formula & space group & case & experimental value & method & remark & specific surface energy [J/m^2] \\
\hline
orthorhombic Ca2 N3 P1 & No. 64 & (001) surface plane, 16.8 Å thin film & - & AM05 & doubtful: it includes the strain energy of another functional's geometry & 1.2 \\
rhombohedral Ir1 Ni1 & No. 166 & (10-10) surface plane, 3.8 Å thin film & - & PBEsol & - & 3.0 \\
tetragonal Co1 Ge3 Ti4 & No. 140 & (101) surface plane, 11.0 Å thin film & - & LDA & doubtful: it includes the strain energy of another functional's geometry & 2.1 \\
tetragonal Eu1 Sn2 Zn2 & No. 129 & (100) surface plane, 4.5 Å thin film & - & r²SCAN & - & 0.7 \\
monoclinic Au1 Cu8 Ni2 & No. 12 & (001) surface plane, 16.5 Å thin film & - & MACE-MPA-0 (machine-learned potential) & - & 1.9 \\
tetragonal Ni1 Ru1 Sc2 & No. 123 & (110) surface plane, 13.5 Å thin film & - & LDA & doubtful: it includes the strain energy of another functional's geometry & 2.0 \\
tetragonal Mg4 Zr5 & No. 139 & (100) surface plane, 9.4 Å thin film & - & PET-OMat-S (machine-learned potential) & - & 1.3 \\
orthorhombic As2 Ba1 Ca1 Zn1 & No. 36 & (110) surface plane, 4.2 Å thin film & - & PBEsol & - & 0.7 \\
orthorhombic Ir1 Ru3 & No. 44 & (100) surface plane, 5.4 Å thin film & - & PET-OMAD-S (machine-learned potential) & - & 3.7 \\
monoclinic In2 Mg1 & No. 15 & (001) surface plane, 6.9 Å thin film & - & r2SCAN+D3(BJ) & doubtful: it includes the strain energy of another functional's geometry & 0.8 \\
tetragonal Ge2 Mn2 Y1 & No. 139 & (100) surface plane, 7.8 Å thin film & - & r²SCAN & doubtful & 1.5 \\
tetragonal In2 N4 Sc1 Y1 & No. 99 & (110) surface plane, 9.4 Å thin film & - & LDA & doubtful: it includes the strain energy of another functional's geometry & 1.1 \\
orthorhombic Al8 Cu1 Ru3 & No. 71 & (010) surface plane, 8.3 Å thin film & - & MACE-MPA-0 (machine-learned potential) & - & 1.5 \\
Co5NiCu & R3m & (11-20) surface, 3.7 Å film & - & PET-OMat-S (machine-learned potential) & - & 2.4 \\
tetragonal As1 Ga1 & No. 136 & (100) surface plane, 6.9 Å thin film & As1 Ga1 (zinc-blende, F-43m): surface energy = 0.86 J/m² ((110) face) & HSE06 & - & 0.4 \\
tetragonal Ir2 Sn1 U2 & No. 127 & (100) surface plane, 11.4 Å thin film & - & PBEsol & - & 1.9 \\